| Formula | Symmetry | System | Theory | Remark | Result |
|---|---|---|---|---|---|
| BN | F-43m | Mn on B's site, charge 0, spin 2, about D2d symmetry, nucleus: N with 3 B at 1.50 to 1.54 Å and 1 Mn at 1.81 Å, 1.81 Å from the atom with the most spin, mean of 4 alike | r2SCAN on HSE06 geometries | the ground state is unsure; in a test radical the isotropic part was over 25% off the all-electron value | a_iso(¹⁴N) 0.17 MHz; axial part b of the ¹⁴N hyperfine interaction (A∥ = a_iso + 2b) 0.90 MHz |
| the reaction CH3OH* → CH2OH* + H* on Ru(10-15) precovered with 1.8 (Cp) per nm² | - | 1.69 nm² cell | rev-vdW-DF2 | the barrier may be too high, as the path starts above the reactants' lowest state | carbon-hydrogen distance in the activated complex (bond being broken) 1.44 Å; transition-state imaginary-mode wavenumber with immobile slab atoms, sign dropped 856 cm^-1; net Bader charge of the adsorbate at the transition state -0.17 e; ZPE correction to the forward barrier -0.16 eV |
| a-In–Ga–Zn–O with cation ratio In:Ga:Zn = 2:1:3 | - | O atom (bonded to 2 Ga and 1 Zn at 1.86 to 1.95 Å), undefected host, quenched structure no. 7 | r2SCAN | such values missed their lab check; a learned potential made the glass | oxygen-17 quadrupolar coupling C_Q 3.66 MHz; asymmetry η_Q of the quadrupole coupling tensor 0.66 |
| rhombohedral Bi₂Te₃ | - | Ca substitutional on Bi, each chemical potential set to the energy per atom of the pure element | HSE06 | not checked against measurements | defect formation energy with E_F halfway between the VBM and CBM -2.76 eV; stable charge state q at midgap E_F -1 e; defect formation energy ΔH_D,q (q = -1, E_F = E_V) -2.33 eV |
| 4H-SiC | - | S substitutional on C paired with an O substitutional on C, 4H polytype, charge +2, on the C site with 4 Si at 1.89 Å, atom: Si with 2 C at 1.87 to 1.88 Å, 1 O at 1.95 Å, 1 Si at 2.41 Å and 1 S at 2.46 Å, 2.0 Å from the defect | PBEsol ΔSCF on r2SCAN geometries | such values missed their lab check; the frozen core may make Si's shifts 10 to 20% too large | Si 2p XPS chemical shift vs. the equivalent site in the defect-free crystal 1.21 eV; Si 2p core-level binding energy shift relative to the average over Si sites in the perfect crystal 1.23 eV |
| a-In–Ga–Zn–O with cation ratio In:Ga:Zn = 1:3:2 | - | O atom (bonded to 2 In and 1 Ga; 3.34 Å from the defect) at an O vacancy (charge 0; the missing O was bonded to 3 Ga; nearest metals Ga at 1.6 Å, Ga at 2.5 Å, Zn at 2.6 Å, Ga at 2.6 Å and Ga at 3.3 Å) | HSE06 on r2SCAN geometries | such values missed their lab check; a learned potential made the glass | oxygen-17 quadrupolar coupling C_Q 6.44 MHz |
| ScF3(100) at its sixfold site | - | top Sc atom (originally bonded to 6 F) carrying 1 Me2amd (the surface has 1 F fewer; Me2amd = N,N'-dimethylacetamidinate), 1.62 nm² cell | r2SCAN+rVV10 | - | atomic charge of Sc from Bader analysis 2.23 e; total ligand charge by Bader partitioning -0.53 e; Δz of the Sc atom (positive outward) -0.16 Å; shortest Sc–surface bond length 1.99 Å; remaining surface coordination of the Sc atom, ligands excluded 5 |
| α-cristobalite SiO2(101) with 4.9 single silanols per nm² | - | reaction La-O-H* + SiH3(NiPr2) → La-O-SiH3* + HNiPr2 (next cycle's ligand exchange; following O-H* + LaCp3 → O-La(C5H5)2* + CpH and then O-La(C5H5)2* + H2O → O-La(C5H5)(OH)* + CpH and then O-La(C5H5)(OH)* + H2O → O-La(OH)2* + CpH; the grafted La is bonded to two O and two OH of the surface), 1.63 nm² cell | r2SCAN+rVV10 | this method missed its lab check on barriers; the reference surface relaxed to a lower form; the saddle may be that of another motion; the starting fragment isn't quite the equation's | activation barrier from an intermediate 0.11 eV; TS energy relative to isolated reactants -1.04 eV; reverse barrier from the adsorbed products 0.26 eV; overall barrier height including desorption, max(E_j − E_i) over all states i and later states j 0.76 eV |
| CHCCHCHCO(ads) → CHCHCCH(ads) + CO(ads) on Pt(111) | - | - | rev-vdW-DF2 | this method missed its lab check | E_TS − E_IS, with the adsorbed reactant as initial state 0.70 eV |
| diamond-cubic Ge | Fd3̄m | substitutional P paired with substitutional P, M_tot = 0 μ_B at q = +2, M_tot = 1 μ_B at q = +1 | DD-r2SCAN + one-dimensional multiphonon theory with HSE06 coupling | the pair isn't bound at some charges; from an extrapolated curve; such values missed their lab check badly, and real capture can be far faster | electron capture cross section by direct multiphonon emission at 300 K for the defect in charge state +2 1.9e-14 cm² |
| gas-phase ligand-exchange reaction WO₂Cl₂ + AlH(CH₃)₂ → WH(O)₂Cl + Al(CH₃)₂Cl | - | - | transition-state theory with Eckart tunneling on ωB97M-V//ωB97X-D3(BJ) | not checked against measurements; in ωB97M-V at 300 °C it's limited by collisions, so only an upper bound; overstated, as the saddle lies below the reactants | log₁₀ of the rate coefficient in cm³ molecule⁻¹ s⁻¹ at 100 °C in the high-pressure limit -9.5; log₁₀ of the rate coefficient in cm³ molecule⁻¹ s⁻¹ at 200 °C in the high-pressure limit -9.4; log₁₀ of the rate coefficient in cm³ molecule⁻¹ s⁻¹ at 300 °C in the high-pressure limit -9.4; log₁₀ of the rate coefficient in cm³ molecule⁻¹ s⁻¹ at 400 °C in the high-pressure limit -9.7 |
| monoclinic HfO₂ | - | Ta substitutional on Hf paired with an In substitutional on Hf, charge -1, spin 1/2, about C1 symmetry, nucleus: Ta with 7 O at 2.01 to 2.23 Å, part of the defect and with the most spin | PBEsol on HSE06 geometries | - | net spin within the atom's Voronoi cell 0.556 electrons |
| the reaction Al(CH3)3F* + RuF4* → Al(CH3)2F* + Ru(CH3)F4* on Al/Ru-terminated RuAl(110) | - | - | harmonic transition-state theory on r2SCAN+rVV10//rev-vdW-DF2 | the same calculation in rev-vdW-DF2 missed its lab check on barriers; the path may not begin at the reactant's pose; the slab's lower magnetic state isn't used; further bonds break past the saddle | 300 °C reverse rate constant per site at unit coverages, log10(k/s⁻¹) -0.5 |
| HfSiO4 | I41/amd | Si on Hf's site next to Ti on Hf's site, in its lowest form at each charge | r2SCAN | not checked against measurements | (+1/0) level relative to the valence band maximum 0.10 eV; pressure coefficient of the (+1/0) charge transition level with respect to the valence band edge 12 meV/GPa; linear pressure coefficient of E_CBM − ε(+1/0) 13 meV/GPa |
| w-AlN | - | Li substitutional on Al paired with a C substitutional on N, charge -2, spin 1/2, about C3v symmetry, nucleus: Al with 4 N at 1.90 to 1.94 Å, 2.8 Å from the atom with the most spin | HSE06 | - | ²⁷Al nuclear quadrupole coupling constant (NQCC) 5.28 MHz; asymmetry of the EFG tensor 0.00; net spin within the atom's Voronoi cell 0.012 electrons; N_s↑ − N_s↓ in the atom's PAW sphere -0.001 electrons; PAW-sphere p spin population of the atom -0.001 electrons; integrated d spin density inside the atomic PAW sphere 0.002 electrons |
| Si(001)-2×1 with adsorbed H on all spectator sites | - | band of the umbrella of GeH3 bonded to Si (one mode per cell) at the reacting site after the step Ge2H6(g) → GeH3* + GeH3* (at the two atoms of one dimer (bare Si and bare Sn)), cell covering 2.4 square nanometres | PBEsol | the product may have lower forms | ν̃_harm 743 cm^-1 |